Nb7Pb in I4/mmm, No. 139 / r²SCAN / DOS near EF (about ±0.2 eV): 1.127 states/eV per atom
In4AlN3As2 in Cm, No. 8, uniaxial strain ε = -1% along [010] / GGA-PBEsol / DOS near EF (about ±0.2 eV): 0.102 states/eV per atom / strain energy per atom: 0.509 meV/atom / σ_uniaxial (tensile > 0): -0.859 GPa
HfTiN2 in Pmmn, on the lattice of HfZrN2 / MS2 / DOS near EF (about ±0.2 eV): 0.394 states/eV per atom
PdPtLiZn in I4/mmm, No. 139, at the lattice parameters of PdPtAuZn / r²SCAN / DOS near EF (about ±0.2 eV): 0.279 states/eV per atom / elastic stiffness coefficient c11: 105.9 GPa / elastic stiffness coefficient c12: 32.29 GPa / elastic stiffness coefficient c13: 46.91 GPa / elastic stiffness coefficient c33: 30.45 GPa / elastic stiffness coefficient c44: 42.71 GPa